Calculated properties

Compound  Space group  System  Functional  Remark  Result
monoclinic (P21/c) HfO2 with Al on 3.12% of the cation sites and F on 1.56% of the anion sites  -  stress-free, one quasi-random Hf31AlO63F cell  DFT-PBEsol  not checked against measurements  mean optical permittivity 4.87
C  Fd-3m  Ge on C's site, with the pure elements as reservoirs  DFT-HSE06  not checked against measurements  formation energy with Fermi level in mid gap 6.72 eV; most stable charge with Fermi level in mid gap 0.00 e; formation energy with Fermi level at valence band top (charge 0) 6.72 eV
HfZrO4  Pc  F(O)-N(O) complex, polar orthorhombic phase, Hf and Zr in alternate (001) planes, charge +2, on the O site with 2 Hf at 2.04 to 2.13 Å and 1 Zr at 2.17 Å and the O site with 2 Zr at 2.04 to 2.16 Å and 1 Hf at 2.13 Å, atom: Zr with 5 O at 2.04 to 2.12 Å, 1 N at 2.17 Å and 1 F at 2.38 Å, 2.2 Å from the defect  DFT-r2SCAN  -  Bader charge of Zr (ground state) 2.60 e; change in the Bader charge of Zr (from the perfect crystal) -0.07 e
low-cristobalite SiO2 (101) facet terminated by single silanols at 4.9/nm²  -  C atom (in C11H13Hf; bonded to 3 H and Hf) of the adsorbed product of the step O-H* + HfCp2Me2 → O-Hf(C5H5)2Me* + CH4, 0.61 nm⁻² coverage  r2SCAN+rVV10  the product may have lower forms  shortest bond length C-H 1.09 Å; longest bond length C-H 1.10 Å; bond length C-Hf 2.26 Å; height above the adsorbate-free surface's top heavy atom 1.9 Å
amorphous InGaZnO4 cooled from the melt at 270 K/ps  -  Ga atom (bonded to 4 O; 3.68 Å from the defect) at an O vacancy holding one H (charge +1; as H on metal; the missing O was bonded to 2 In and 1 Ga; nearest metals Ga at 1.5 Å, In at 2.2 Å, In at 2.7 Å, Ga at 3.5 Å and Ga at 3.6 Å)  DFT-r2SCAN  not checked against measurements; a learned potential made the glass; without the cell's charged background, about 0.2 eV higher per unit of positive charge; with the core hole its sign may differ  initial-state Ga 1s binding-energy shift (relative to its element's mean in the defect-free film) -0.07 eV; initial-state Ga 1s binding-energy shift (relative to the same atom without the defect) -0.34 eV
monoclinic HfO2  P21/c  Si(Hf)-Sn(Hf) complex, charge state +1, C1 symmetry  DFT-r2SCAN  -  mean distance from Si to 4 O neighbours (for the defect's Si) 1.659 Å; net spin moment 1 μB
amorphous InGaZnO_x (In/Ga/Zn molar ratio 1/3/6)  -  O atom (bonded to 1 In and 2 Zn; 3.46 Å from the defect) at an O vacancy (charge 0; the missing O was bonded to 2 In, 1 Ga and 1 Zn; nearest metals Zn at 1.8 Å, In at 1.8 Å, Ga at 2.3 Å, In at 2.6 Å and Zn at 3.3 Å)  DFT-r2SCAN  not checked against measurements; a learned potential made the glass; it may ionize in a larger cell; with the core hole its sign may differ  initial-state O 1s binding-energy shift (relative to its element's mean in the defect-free film) -0.42 eV; initial-state O 1s binding-energy shift (relative to the same atom without the defect) 0.03 eV
aqueous [AsCl2(OH)2]⁻  -  seesaw, singlet  ωB97M-V/SMD//B3LYP-D4 with no outer waters  -  HOMO energy -8.920 eV; LUMO energy (may be a diffuse state) 0.967 eV; continuum solvation energy -217.3 kJ/mol; dipole moment (about the center of mass) 1.83 D
(001) SnF4  -  reaction Sn(py)* + 4 F* → Sn vacancy + SnF4(py)(g) (py = pyridine) at a top Sn atom (originally bonded to 6 F), 1.65 nm² surface cell  HSE06-D3(BJ)//r2SCAN+rVV10  not checked against measurements  desorption energy of the etch product 4.39 eV
CdS  F-43m  intrinsic stacking fault (ISF) on (111)  HSE06 on r2SCAN geometries  -  fault energy -11.3 mJ/m²
the reaction AlHCl2* → AlCl2* + H* on Al-terminated Al3Ta(110)  -  -  r2SCAN+rVV10//rev-vdW-DF2  the same calculation in rev-vdW-DF2 missed its lab check; the top lies below the separated reactants or products  activation barrier from the adsorbed reactant 0.60 eV; energy of the transition state relative to the gas-phase reactant -1.79 eV
4H-SiC(0001) surface with each topmost Si atom capped by one OH  -  etch step (*C)3Si(OH) + H2O(g) + H2O(g) → (*C)2Si(OH)2 + *CH + H2O(g) (H2O breaking the Si-C back bond, with a second H2O as the proton's relay), 0.98 nm² surface cell  r2SCAN+rVV10  not checked against measurements; a better way to the gas may need less; on the hexagonally stacked one of this polytype's two terraces  desorption energy of the gaseous product 0.55 eV
SrOs2P2  I4/mmm  structure optimized with r2SCAN  DFT-r2SCAN  -  product ρλ of resistivity and mean free path (constant mean free path, along a) 18.2 ×10⁻¹⁶ Ω m²; product ρλ of resistivity and mean free path (constant mean free path, along c) 25.4 ×10⁻¹⁶ Ω m²; product ρλ of resistivity and mean free path (constant mean free path, from the conductivity's mean over directions) 20.1 ×10⁻¹⁶ Ω m²
amorphous Si3N4 with 4.3 NH2 and 4.3 NH per nm²  -  reaction N-H* + Ru(tmm)(CO)3 → N-Ru(CO)3(tmm·H)* (Ru(tmm)(CO)3 = tricarbonyl(trimethylenemethane)ruthenium) at a full inhibitor layer of 1,2,4-triazole (bound by triazole + NH2* → C2H2N3* + NH3; 3.4 per nm²), less one molecule per cell,, 1.16 nm² cell, gas at 10 Pa  transition-state theory on rev-vdW-DF2//r2SCAN+rVV10  not checked against measurements; its edge-sharing tetrahedra may be unusually reactive; one patch of a glass that a learned potential made; the product can fall back, so it assumes a further step that takes 1 s; the slab has a lower form; with estimated vibrations  log10 of the net rate per site in s⁻¹, ignoring competing reactions (150 °C) -19.2; log10 of the net rate per site in s⁻¹, ignoring competing reactions (250 °C) -18.2; log10 of the net rate per site in s⁻¹, ignoring competing reactions (350 °C) -17.4
In_Rh in RhSi(011) (structure type MnP, Si termination, depth 0.8 Å)  -  b < a < c setting, In relaxes off-site  BEEF-vdW on rescaled rev-vdW-DF2 geometries  the same calculation in rev-vdW-DF2 missed its lab check on pure metals; reference state: a whole plane shifted sideways, so it may depend on the slab's size  segregation energy (from the like site 3.3 Å deep, negative if this site is favored) -1.24 eV
atomic Zn adsorbed on Ru(0001)  -  -  RPBE//rev-vdW-DF2  the same calculation in rev-vdW-DF2 missed its lab check on binding energies  harmonic free energy of adsorption at 10 Pa (200 °C) -0.22 eV; harmonic free energy of adsorption at 10 Pa (300 °C) -0.02 eV; harmonic free energy of adsorption at 10 Pa (400 °C) 0.18 eV
wurtzite BeO  -  F(O)-H(i) complex, lowest-energy configuration for each charge state  DFT-HSE06  not checked against measurements  change in formation energy at a hydrostatic volume change of -1.5% (charge 0) 169 meV; change in formation energy at a hydrostatic volume change of +1.5% (charge 0) -168 meV; change in formation energy at -2% biaxial strain in the (001) plane (charge 0) 314 meV; change in formation energy at +2% biaxial strain in the (001) plane (charge 0) -358 meV; change in formation energy at -1% strain under uniaxial stress along [100] in the most favourable orientation (charge 0) 19 meV; change in formation energy at +1% strain under uniaxial stress along [100] in the most favourable orientation (charge 0) -90 meV
fcc-Ir(111)/B/fcc-Ir(111) with an interfacial B areal density of 3.5 nm⁻²  -  bottom-to-top order, close-packed directions parallel, both leads aligned  DFT-r2SCAN  an idealized interface  mean Bader charge of the interlayer's B atoms 0.30 e; shortest B-Ir distance 2.17 Å
CdTe  F-43m  slip by 1/6[11-2] on (111), in the glide set, with 2×10²⁰ free electrons per cm³  PBEsol on r2SCAN geometries  not checked against measurements  unstable stacking fault energy (relaxed only along the normal) 541 mJ/m²; fault energy after the whole slip (relaxed only along the normal) 13.6 mJ/m²
amorphous InGaZnO_x (In/Ga/Zn molar ratio 2/1/3)  -  O atom (bonded to 1 In, 1 Ga and 1 Zn; 2.83 Å from the defect) at an O vacancy (charge +2; the missing O was bonded to 2 In, 1 Ga and 1 Zn; nearest metals In at 2.4 Å, In at 2.5 Å, Zn at 2.6 Å, Ga at 2.8 Å and Zn at 2.9 Å)  HSE06 on r2SCAN geometries  such values missed their lab check; a learned potential made the glass  quadrupole coupling C_Q of ¹⁷O 4.97 MHz
InP  F-43m  Ge_In at the (110) APB, translated along the interface relative to the ideal geometry, total charge +1  DFT-r2SCAN  -  Bader charge of Ge (on the site nearest the fault plane) 0.43 e; distance from Ge to its nearest atom (on the site nearest the fault plane) 2.374 Å; Bader charge of Ge (far from the fault) 0.78 e; distance from Ge to its nearest atom (far from the fault) 2.381 Å
Ta(NtBu)(NEt2)3 adsorbed on TiN(111), with a full layer of O in the places of the next N, and H on one O in three  -  coverage 0.62 per nm², reacted: TaC16H40N4 (with H from the surface, unbound)  rev-vdW-DF2  not checked against measurements; an idealized termination; other products may be lower  reactive adsorption energy from the gas (negative if exothermic) -1.72 eV
gaseous AsH2(NHtBu)⁺  -  doublet, cation of: (tert-butylamino)arsine  ωB97X-D3(BJ)  the ion is at best metastable  Hirshfeld charge on the As atom 0.42 e; Hirshfeld charge on each lone H on the central As 0.05 e; Hirshfeld charge on the tert-butylamido ligand 0.48 e; Hirshfeld spin population on the As atom 0.26; Hirshfeld spin population on each lone H on the central As 0.03; Hirshfeld spin population on the tert-butylamido ligand 0.66
bare Mo(110) versus hydroxylated monoclinic ZrO2(-111), with 4.5 bridging OH per nm²  -  initial uptake of Mo(CO)6 with no inhibitor, precursor partial pressure 10 Pa  transition-state theory on optB88-vdW//r2SCAN+rVV10 (no better than guessing on published processes)  r2SCAN+rVV10 missed its lab check on sticking probabilities; first steps on ideal surfaces, not a film's selectivity; the limits are for a further step that takes 1 s or no time; this approach missed its lab check on selectivity; uptake on Mo(110) may be too high  lower limit of log10 of the uptake rate on Mo(110) over that on ZrO2 (150 °C) 7.2; lower limit of log10 of the uptake rate on Mo(110) over that on ZrO2 (250 °C) 6.7; lower limit of log10 of the uptake rate on Mo(110) over that on ZrO2 (350 °C) 6.3; upper limit of log10 of the uptake rate on Mo(110) over that on ZrO2 (150 °C) 9.0; upper limit of log10 of the uptake rate on Mo(110) over that on ZrO2 (250 °C) 8.1; upper limit of log10 of the uptake rate on Mo(110) over that on ZrO2 (350 °C) 7.5
magnesium- and hafnium-codoped wurtzite Al0.67Sc0.33N, with 2.08% and 2.08% of cation sites occupied, respectively  -  unstressed, disorder represented by a single Al30Sc16HfMgN48 quasirandom cell  DFT-PBEsol  -  longitudinal sound speed along c at open circuit 8.12 km/s
Cu at the Σ9 (221)[1-10] symmetric tilt grain boundary in bcc Mo  -  one solute atom per 0.89 nm²  RPBE  the same calculation in r2SCAN missed its lab check  segregation energy from a substitutional site in bulk Mo (negative if bound) (most stable site) -1.27 eV
bare W(110) surface  -  reaction HfCl4 → HfCl3* + Cl*, 1.13 nm² supercell  RPBE//r2SCAN+rVV10  not checked against measurements; other bonds change too  reaction energy (from the separated reactants to the adsorbed products) -0.66 eV
amorphous InZnO_x (In/Zn = 5/1)  -  O atom (bonded to 3 In at 2.08 to 2.17 Å), melt-quench model no. 1, without defects  r2SCAN with semicore states  such values missed their lab check; a learned potential made the glass  quadrupole coupling C_Q of ¹⁷O 3.61 MHz
amorphous In-Ga-Zn oxide (In:Ga:Zn = 1:3:2)  -  O atom (bonded to 1 In, 2 Ga and 1 Zn; 2.87 Å from the defect) at an O vacancy (charge +2; the missing O was bonded to 1 In, 1 Ga and 1 Zn; nearest metals In at 2.4 Å, Zn at 2.4 Å, Ga at 3.2 Å, Ga at 3.3 Å and In at 3.4 Å)  LAK on r2SCAN geometries  such values missed their lab check; a learned potential made the glass; includes a lasting rearrangement of the glass  quadrupole coupling C_Q of ¹⁷O -2.82 MHz
gas-phase dissociative ionization e⁻ + Ru(CO)3(PMe3) → Ru(CO)3 + PMe3⁺ + 2 e⁻  -  -  B2GP-PLYP-D3(BJ)//ωB97X-D3(BJ)  not checked against measurements  thermochemical threshold energy at 0 K 10.11 eV
m-ZrO2 (010) slab in vacuum (P21/c, 6 cation layers)  -  top and bottom surfaces each with 1 × (3 O exchanged for 2 N) per 27 Å² cell  r2SCAN+rVV10  not checked against measurements; the k-mesh can miss a band edge  electron affinity (from the bulk band edge, mean of both faces) 3.93 eV
Si-C bond-breaking step in wet etching of low-k OSG (modeled by the Si(OSiH3)2(OH)-CH3 cluster) by aqueous F⁻  -  extra explicit waters: 3, etchant: 1 M, mechanism: associative  PBE0-D3(BJ)/SMD//B3LYP-D4  this method missed its lab check  Gibbs energy barrier at 25 °C (largest rise from the reactants or any minimum reached first) 170.6 kJ/mol; log10 of the Eyring rate per bond in s⁻¹ (25 °C, 1 mol/L of etchant) -17.1